DFT results

RPBE//r2SCAN+rVV10 predicts that the etch step *OH + *OH → *O + H2O(g) (H2O forming from OH and a neighbouring OH; once the site has reacted with 2 HBr) on bare (001) surface of monoclinic ZrO2 (1.07 nm^2 surface supercell) (remark: not checked against measurements; the initial surface may have a lower form; the surface is metastable, as it has a lower form) has a reaction energy including product desorption of 0.50 eV.
HSE gives the F interstitial complexed with a substitutional Li impurity at the Zn site in ZnGaInO4 in No. 10 (Ga and Zn ordered in rows, charge -1, spin 1/2, about C1 symmetry, nucleus: In with 6 O at 2.14 to 2.23 Å, 5.04 Å from the atom with the most spin) (remark: the sign means little, as η is near 1) a ¹¹⁵In nuclear quadrupole coupling constant of -155 MHz and an EFG asymmetry (Vxx − Vyy)/Vzz of 0.98.
RPBE gives Mo transport along the (10-11)/[1-210] symmetric tilt grain boundary in hexagonal close-packed Ru (remark: the same calculation in r2SCAN missed its lab check) a segregation energy, E_seg, with respect to the most stable bulk site in Ru (negative for attraction) of -0.21 eV.
rev-vdW-DF2 predicts that the band of the Mo-O stretch of O bonded to Mo (mixed with the Si-O stretch of O bonded to Mo and Si; the lower in wavenumber of 2 such; one mode per cell) at the reacting site after the step O-MoOCl3* + H → O-MoOCl2* + HCl (earlier: MoOCl4 binds at O-H and loses Cl as HCl) on low-cristobalite SiO2(101) (single-silanol coverage: 4.9 nm⁻²) (supercell cross-section 1.6 nm²) (remark: not checked against measurements; the product may have lower forms) has an integrated IR absorption intensity per cell, polarised along the surface normal of 380 km/mol.
HSE gives V_O near the orthorhombic HfO2(100)/amorphous Al2O3 interface (4.6 Å from interface 2 on the orthorhombic HfO2 side, site coordinated by 3 Hf) (remark: one site in one model; a metastable level; this method missed its lab check) a Franck–Condon level for the 0 → -1 charge change, measured up from the VBM of orthorhombic HfO2 of 6.18 eV, a Franck-Condon relaxation energy in charge state -1 after the vertical transition from 0 of 0.71 eV, a Franck–Condon level for the -1 → 0 charge change, measured up from the VBM of orthorhombic HfO2 of 4.53 eV, a Franck-Condon relaxation energy in charge state 0 after the vertical transition from -1 of 0.94 eV and a mass-weighted distortion ΔQ (0/-1) of 3.3 amu^½ Å.
r²SCAN gives an O atom (bonded to 3 Ga; 2.77 Å from the defect) at an O vacancy with one H 2.1 Å away (charge -1; as H on metal; the missing O was bonded to 3 Ga; the metals nearest to the vacant site are Ga at 1.4 Å, Ga at 1.6 Å, Ga at 2.2 Å, Ga at 3.2 Å and Ga at 3.6 Å) in amorphous Ga2O3 (remark: such values missed their lab check; a learned potential made the glass; metals trap two of the electrons; the sign means little, as η is near 1) a ¹⁷O QCC (C_Q) of 5.60 MHz and an electric-field-gradient (EFG) asymmetry η of 0.99.
LDA on r2SCAN+rVV10 geometries gives a free-standing (010) film of 6 cation layers cut from polar orthorhombic (Pca21) Hf0.5Zr0.5O2 (polar axis c, Hf and Zr in alternate planes, with 2 × (O replaced by 2 F) on each face per 27 Å² cell) (remark: not checked against measurements; the bare film is only metastable; it may have no barrier to the lower form; only metastable) a reaction energy relative to the bare film per O replaced by 2 F, consuming HF and releasing H2O (negative if favorable) of -2.609 eV.
HSE gives interstitial Pt in α-Al2O3 in R-3c (charge -1, spin 1/2, about C1 symmetry, nucleus: O with 3 Al at 1.78 to 1.89 Å and 1 Pt at 2.24 Å, 2.24 Å from the atom with the most spin) (remark: this charge is never the stable one) a ¹⁷O principal hyperfine coupling constant (smallest in magnitude) of -116 MHz, a principal component of A(¹⁷O) with the second-largest magnitude of -116 MHz, a largest-magnitude principal value of the ¹⁷O hyperfine tensor of -168 MHz and a core-polarization contribution to the ¹⁷O isotropic hyperfine coupling constant of 12.8 MHz.
r2SCAN+rVV10 predicts that an S atom (in a molecule with no bond to the surface; bonded to H and C; accepting an H bond from O, donating an H bond to O) of intact adsorbed HexSH on dimerized Si(100) (2×1) fully covered by OH/H pairs, one per dimer, with the OH groups in line along one side of the row (at a coverage of 0.85/nm²) (remark: the surface is metastable, as it has a lower form) has a S–H bond length of 1.35 Å, a S–C bond length of 1.83 Å, an accepted H-bond length (H···acceptor, O donor) of 2.20 Å, a H···O hydrogen-bond length (as donor) of 2.18 Å and a vertical distance above the highest heavy atom of the adsorbate-free surface of 2.3 Å.
r2SCAN+rVV10 predicts that a single Co adatom on Al(111) with Ag in a quarter of its top layer (remark: a lower site may have been missed; the adatom is metastable, as it's lower once it enters or rearranges the surface; functionals disagree on its spin; the added element's arrangement is assumed) has an adatom–Al bond length (shortest) at the most stable site of 2.38 Å, a vertical adatom height in the most favourable adsorption site, referenced to the clean surface's outermost atom of 1.64 Å and an absolute value of the Hirshfeld-projected spin moment on the adatom, most stable site of 1.95 μ_B.
r²SCAN predicts that polar orthorhombic (Pca21) Hf0.5Zr0.5O2 with Tb on 6.25% of the cation sites and compensating vacancies on 1.56% of the O sites (unstressed, disorder represented by a single Hf15Zr15Tb2O63 quasirandom cell) has a mean static dielectric constant at fixed strain of 23.8, a static dielectric constant along the long a axis at fixed strain of 20.5, a static dielectric tensor component ε22 at constant strain of 25.2 and an εc at fixed strain (static, polar axis) of 25.6.
r2SCAN molecular dynamics predicts that the recoil ejection of HfCl2 from the surface of reconstructed clean monoclinic HfO2(001) in which each replaced O then gave way to 2 Cl, at 5.7 per nm² (centre-of-mass kick of 3.963 eV on HfCl2 along the outward normal, anchored by 1 Hf-O and 2 Hf-Cl bonds, Hf 1.98 Å under the highest atom, 1.06 nm² cell, 0 K, one trajectory, fragment defined as the kicked atoms plus attached ligands, excluding any that came off) (remark: may be off, as the trajectory didn't conserve energy well) has a surface-normal kinetic energy of the escaping fragment at 32.04 fs of 2.64 eV, a surface-normal kinetic energy of the escaping fragment at 77.04 fs of 0.79 eV, a surface-normal kinetic energy of the escaping fragment at 155.04 fs of 0.40 eV, a surface-normal kinetic energy of the escaping fragment at 248.04 fs of 0.34 eV, a surface-normal kinetic energy of the escaping fragment at 353.03 fs of 0.24 eV and a surface-normal kinetic energy of the escaping fragment at 485.03 fs of 0.19 eV.
r²SCAN gives an O atom (bonded to 1 Ga and 2 Zn; 2.40 Å from the defect) at an O vacancy (charge 0; the missing O was bonded to 1 In, 1 Ga and 1 Zn; nearest metals In at 2.3 Å, Zn at 2.3 Å, Ga at 2.6 Å, Ga at 2.6 Å and Zn at 3.2 Å) in a-InGaZnO (In:Ga:Zn = 1:4:1) (remark: not checked against measurements; a learned potential made the glass; it may ionize in a larger cell; includes a lasting rearrangement of the glass; with the core hole its sign may differ) an initial-state ΔBE(O 1s) vs. the O mean in the defect-free film of 0.07 eV and an initial-state chemical shift of the O 1s XPS binding energy from the same atom's defect-free value of 0.15 eV.
r2SCAN-D4/SMD//B3LYP-D4 gives the Sn–O bond-breaking reaction of HF with the Sn(CH3)(OH)2-OSn(OH)2CH3 cluster (Sn-oxo photoresist model) in water (3 additional explicit water molecules, 1 M etchant, pathway in which the metal first binds the incoming group) (remark: this method missed its lab check; the change with temperature is unreliable; the metal has fewer neighbors than in many solids, so may react far more easily than its film; the metal may hold too few waters; ωB97M-V's barriers on metals are below measured ones; forms with a further bridge, which can be much lower, were left out) a per-bond log10 TST rate (rate in s⁻¹) for 1 M etchant at T = 80 °C of 9.0.
rev-vdW-DF2 gives the reaction Rh(cyclo[CCH2CH2CHCHCH2CH2CH])(EtCp)* → Rh(EtCp)* + cyclo[CCH2CH2CHCHCH2CH2CH]* on Rh(100) (remark: a much lower path may exist; DFT didn't follow the whole path; the saddle is mainly another motion than the bond's breaking) a breaking Rh-C bond distance at the TS of 2.23 Å, an abs(ν_imag) at the TS, rigid slab of 145 cm⁻¹, a total net Bader charge of the adsorbed species in the TS geometry of -0.31 e and a ΔE_ZPE‡ for the forward reaction of -0.11 eV.
r²SCAN gives H_i close to the Ge(001)–HfO2 boundary (3.8 Å into the amorphous HfO2 from interface 1, the upper (001) face of Ge against HfO2, bonded to 1 O at charge +1, bonded to 3 Hf at charge -1, Fermi level at the VBM of Ge, against H2 molecules) (remark: one site in one model; includes a wider rearrangement of the stack; its depth differs with its charge; not checked against measurements) a ΔHf (q = +1) of -0.59 eV.